A free-standing (0001) slab, 0.65 nm thick, of Os (P6_3/mmc, No. 194) (3 atomic layers, with 7.7 Cl atoms/nm² adsorbed in an ordered layer on the top face, 300 K, current along [1-100]) was studied in PBEsol + non-self-consistent spin-orbit coupling on rescaled r²SCAN geometries (remark: not checked against measurements; the adsorbed atoms are so close that they probably repel and overlap), where its width-normalized ballistic conductance equals 9.76 G₀/nm, its Sharvin conductance per unit cross section GSh/A equals 1.17 ×10¹⁵ S/m², its ballistic conductance per unit area normalised by its bulk value equals 1.07, its (σ/τ)/(σ/τ)_bulk at equal constant τ equals 0.891 and its G_bal/G_bal,clean along the same crystal direction equals 0.805.
Within r²SCAN, a free-standing 5.01 nm thick (100) film of Ir (Fm-3m) (26 atomic layers, 300 K, current along [011]) (remark: not checked against measurements) is found to have a ballistic-limit G/W (chemical potential shift Δμ = -0.2 eV) of 104 G₀/nm, a ballistic-limit G/W (chemical potential shift Δμ = -0.1 eV) of 104 G₀/nm, a ballistic-limit G/W (chemical potential shift Δμ = +0.1 eV) of 109 G₀/nm and a ballistic-limit G/W (chemical potential shift Δμ = +0.2 eV) of 111 G₀/nm.
Within RPBE on rescaled PBEsol geometries, a free-standing (110) slab, 1.1 nm thick, of Ni (Fm-3m, No. 225) (9 atomic layers, 300 K, current along [1-10]) (remark: not checked against measurements) is found to have a ballistic-limit G/W (chemical potential shift Δμ = -0.2 eV) of 19.1 G₀/nm, a ballistic-limit G/W (chemical potential shift Δμ = -0.1 eV) of 20.1 G₀/nm, a ballistic-limit G/W (chemical potential shift Δμ = +0.1 eV) of 23.3 G₀/nm and a ballistic-limit G/W (chemical potential shift Δμ = +0.2 eV) of 21.3 G₀/nm.
Within RPBE on rescaled r²SCAN geometries, a free-standing (110) slab, 0.29 nm thick, of SiTa2 (I4/mcm, No. 140) (3 atomic layers, both faces Ta-terminated and cut 0.75 Å above the next Si layer, 300 K, current along [001]) (remark: not checked against measurements; the relaxation wasn't fully converged; functionals differ widely on its moments; another spin state competes) is found to have a ballistic-limit G/W (chemical potential shift Δμ = -0.2 eV) of 4.05 G₀/nm, a ballistic-limit G/W (chemical potential shift Δμ = -0.1 eV) of 4.02 G₀/nm, a ballistic-limit G/W (chemical potential shift Δμ = +0.1 eV) of 3.61 G₀/nm and a ballistic-limit G/W (chemical potential shift Δμ = +0.2 eV) of 3.23 G₀/nm.
A free-standing 1.2 nm thick (11-20) film of Ni2Al3 (P-3m1) (6 atomic layers, 300 K, current along [1-100]) was studied in r²SCAN (remark: not checked against measurements), where its width-normalized ballistic conductance equals 8.10 G₀/nm, its Sharvin conductance per unit cross section GSh/A equals 0.523 ×10¹⁵ S/m², its ballistic conductance per unit area normalised by its bulk value equals 0.909 and its (σ/τ)/(σ/τ)_bulk at equal constant τ equals 0.598.
A free-standing (110) slab, 0.24 nm thick, of AlSc (Pm-3m, No. 221) (1 atomic layer, 300 K, current along [001]) was studied in RPBE on rescaled r²SCAN geometries (remark: not checked against measurements; the relaxation wasn't fully converged), where its width-normalized ballistic conductance equals 4.10 G₀/nm, its Sharvin conductance per unit cross section GSh/A equals 1.32 ×10¹⁵ S/m², its ballistic conductance per unit area normalised by its bulk value equals 3.47, its (σ/τ)/(σ/τ)_bulk at equal constant τ equals 3.44 and its majority-spin fraction of the ballistic conductance equals 39 %.
Within PBEsol on rescaled r²SCAN geometries, a free-standing 2.96 nm thick (101) film of Al3Hf (I4/mmm) (D022 structure, 33 atomic layers, both faces Al-terminated and cut 0.90 Å above the next Al layer, 300 K, current along [1-1-1]) (remark: not checked against measurements; partly reconstructed from the ideal cut) is found to have a width-normalized ballistic conductance of 15.0 G₀/nm, a Sharvin conductance per unit cross section GSh/A of 0.394 ×10¹⁵ S/m², a ballistic conductance per unit area normalised by its bulk value of 0.813 and a (σ/τ)/(σ/τ)_bulk at equal constant τ of 0.671.
A free-standing (10-10) slab, 0.83 nm thick, of Al3Ir (P6_3/mmc, No. 194) (7 atomic layers, both faces Al-terminated, 300 K, current along [0001]) was studied in PBEsol + non-self-consistent spin-orbit coupling on rescaled r²SCAN geometries (remark: not checked against measurements), where its ballistic-limit G/W (chemical potential shift Δμ = -0.2 eV) equals 2.56 G₀/nm, its ballistic-limit G/W (chemical potential shift Δμ = -0.1 eV) equals 1.89 G₀/nm, its ballistic-limit G/W (chemical potential shift Δμ = +0.1 eV) equals 1.13 G₀/nm and its ballistic-limit G/W (chemical potential shift Δμ = +0.2 eV) equals 1.77 G₀/nm.
A free-standing (001) slab, 0.45 nm thick, of AlCu3 (Pmmn, No. 59) (with the a axis shorter than b, 4 atomic layers, both faces Al/Cu-terminated and cut 0.77 Å above the next Cu layer, 300 K, current along [010]) was studied in RPBE on rescaled r²SCAN geometries (remark: not checked against measurements), where its ballistic-limit G/W (chemical potential shift Δμ = -0.2 eV) equals 7.27 G₀/nm, its ballistic-limit G/W (chemical potential shift Δμ = -0.1 eV) equals 7.54 G₀/nm, its ballistic-limit G/W (chemical potential shift Δμ = +0.1 eV) equals 8.24 G₀/nm and its ballistic-limit G/W (chemical potential shift Δμ = +0.2 eV) equals 7.95 G₀/nm.
Within PBEsol on rescaled r²SCAN geometries, a free-standing 1.3 nm thick (110) film of Al3Sc (Pm-3m) (9 atomic layers, both faces Al-terminated, with 4.2 H atoms/nm² adsorbed in an ordered layer on the top face, 300 K, current along [1-10]) (remark: not checked against measurements) is found to have a ballistic-limit G/W (chemical potential shift Δμ = -0.2 eV) of 7.95 G₀/nm, a ballistic-limit G/W (chemical potential shift Δμ = -0.1 eV) of 8.02 G₀/nm, a ballistic-limit G/W (chemical potential shift Δμ = +0.1 eV) of 7.34 G₀/nm and a ballistic-limit G/W (chemical potential shift Δμ = +0.2 eV) of 7.45 G₀/nm.
Within r²SCAN, a free-standing (110) slab, 2.91 nm thick, of OsSi (Pm-3m, No. 221) (14 atomic layers, 300 K, current along [001]) (remark: not checked against measurements) is found to have a ballistic-limit G/W (chemical potential shift Δμ = -0.2 eV) of 20.5 G₀/nm, a ballistic-limit G/W (chemical potential shift Δμ = -0.1 eV) of 19.7 G₀/nm, a ballistic-limit G/W (chemical potential shift Δμ = +0.1 eV) of 19.1 G₀/nm and a ballistic-limit G/W (chemical potential shift Δμ = +0.2 eV) of 19.0 G₀/nm.
A free-standing 0.68 nm thick (111) film of Pt (Fm-3m) (3 atomic layers, with 7.5 O atoms/nm² adsorbed in an ordered layer on the top face, 300 K, current along [10-1]) was studied in PBEsol (remark: not checked against measurements), where its width-normalized ballistic conductance equals 8.52 G₀/nm, its Sharvin conductance per unit cross section GSh/A equals 0.973 ×10¹⁵ S/m², its ballistic conductance per unit area normalised by its bulk value equals 0.455, its (σ/τ)/(σ/τ)_bulk at equal constant τ equals 0.274 and its G_bal/G_bal,clean along the same crystal direction equals 0.509.